## HfZrO<sub>4</sub> (hafnium zirconate) [Pc], hydrogen–tungsten defect pair (H<sub>i</sub>–W<sub>Hf</sub>), polar orthorhombic phase, Hf and Zr in alternate (001) planes, charge -1, spin 1, about C1 symmetry, nucleus: Zr with 7 O at 2.04 to 2.26 Å, 3.41 Å from the atom with the most spin
PBEsol on HSE06 geometries results
remark: hardly checked against measurements for such a metal; the isotropic part is numerically unsure by about 3 MHz; the isotropic part lacks core polarization
⁹¹Zr Fermi contact term A<sub>iso</sub>: -8.01 MHz

## monoclinic zirconium(IV) oxide [P2<sub>1</sub>/c], beryllium at the zirconium position (Be<sub>Zr</sub>), charge -1, spin 1/2, about C1 symmetry, nucleus: Zr with 7 O at 2.04 to 2.27 Å, 2.27 Å from the atom with the most spin
DD-PBE0 on HSE06 geometries results
remark: this charge is never the stable one; the isotropic part is numerically unsure by about 3 MHz; the isotropic part lacks core polarization
⁹¹Zr Fermi contact term A<sub>iso</sub>: 6.19 MHz